Computed values

With RPBE, we obtain for the C11b MoSi₂ (112)[1-10] symmetric tilt GB with Sn on Si sites (areal solute density 1.22 atoms/nm²) (remark: not checked against measurements) a ΔE_seg, most stable site, referenced to the like site in bulk MoSi₂ (negative for binding) of -0.87 eV.